Calculations on a neutral La vacancy in As2BaLaPd2 (P-3m1) (24-atom cell) with r²SCAN yield an electronic DOS in a window of about ±0.4 eV centered on the Fermi energy of 0.668 states/eV per atom. With rMS-RPBEl, we obtain for Ag3Cu2 (P4mm) an electronic DOS in a window of about ±0.4 eV centered on the Fermi energy of 0.284 states/eV per atom.